Calculated properties

According to r²SCAN, Rb₂Pb₂(CO₃)₃ (I2₁3) has a rubidium 4p occupation number per atom of 6.0, a rubidium 4p band centre (filled states only, valence band top at zero) of -10.00 eV, a lead 6s occupation number per atom of 1.9, a lead 6s band centre (filled states only, valence band top at zero) of -5.47 eV, a lead 6p occupation number per atom of 0.9 and a lead 6p band centre (filled states only, valence band top at zero) of -4.02 eV.